ordered W0.5Mo0.5S0.5Se1.5 (P3m1), neutral S-on-Se antisite defect (site 3 of 3), 24-atom cell, from the pure elements; PET-OMat-S (machine-learned potential) (remark: doubtful: it includes the strain energy of another functional's geometry); defect formation enthalpy ΔH_f -0.36 eV
ordered Hf0.5Zr0.5GeO4 (I-4), neutral Ge vacancy defect (site 2 of 2), 24-atom cell; GGA-PBE (remark: doubtful); largest local magnetic moment (spin contribution) 0.430 μB
Cd5S3Se2 (Cm), neutral Se vacancy (site 2 of 2), 30-atom cell; HSE06@PBE; calculated widest band gap in the vicinity of the Fermi level 1.652 eV; calculated occupied-unoccupied gap 1.652 eV
C1b NiMnSb(110) surface, 8.4 Å film; GGA-PBE; work function Φ 4.37 eV